DFT results

Task: estimate the r2SCAN meta-GGA result for Yb4O4Se3 (space group C2/m, no. 12).
Answer: Yb 5d orbital occupancy per atom 1.2, E_F-referenced center of mass of the occupied Yb 5d partial DOS -3.69 eV, Yb 4f orbital occupancy per atom 13.2, E_F-referenced center of mass of the occupied Yb 4f partial DOS -1.75 eV, O 2p orbital occupancy per atom 4.9 and E_F-referenced center of mass of the occupied O 2p partial DOS -3.49 eV

Task: estimate the r2SCAN meta-GGA result for Mg2Zn (space group Pnma).
Answer: reflectivity at 450 nm 86 %, reflectivity at 550 nm 85 %, reflectivity at 633 nm 85 % and reflectivity at 650 nm 84 %

Task: estimate the r2SCAN meta-GGA result for VNiPt (space group Pmmm, no. 47).
Answer: plasma energy 4.74 eV, root-mean-square Fermi velocity 3.83 ×10⁵ m/s, ρ·λ 8.86 ×10⁻¹⁶ Ω m², lowest plasma frequency ω_p 2.41 eV, ω_p,max 6.25 eV and ρ × λ (best axis) 5.20 ×10⁻¹⁶ Ω m²

Q: What does r²SCAN+rVV10 give for InAlSe2 (space group P-1)?
A: The V_zz(In) is 3.99 ×10²¹ V/m², the electric field gradient asymmetry η at the indium nucleus is 0.87, the absolute value of eQV_zz/h at the indium nucleus is 74.4 MHz, the highest nuclear quadrupole resonance frequency of indium is 11.6 MHz, the V_zz(Al) is 0.62 ×10²¹ V/m² and the electric field gradient asymmetry η at the aluminum nucleus is 0.94.

Task: estimate the r²SCAN+rVV10 result for MgTi8S16 (space group P-3m1, no. 164).
Answer: Ti 3d orbital occupancy per atom 2.7, S 3p orbital occupancy per atom 4.6 and E_F-referenced center of mass of the occupied S 3p partial DOS -3.59 eV

Q: What does r2SCAN meta-GGA give for YIr2Al3 (space group P6/mmm)?
A: The theoretical E_gap is 0.00 eV.

Q: What does r²SCAN+rVV10 give for AcTeBr (space group Pnma)?
A: The mean energy of the filled tellurium 5p states measured from the valence band edge is -1.41 eV, the Br 4p orbital occupancy per atom is 5.2 and the mean energy of the filled bromine 4p states measured from the valence band edge is -3.91 eV.

Q: What does r2SCAN meta-GGA give for Ba3HfRu2O9 (space group P63/mmc, no. 194)?
A: The absolute local spin moment on Ru including SOC is 0.49 Bohr magnetons.